Cu3Ni (Pm-3m)
functional: r2SCAN meta-GGA
remark: without LO-TO splitting
highest optical phonon frequency at Γ: 270 cm⁻¹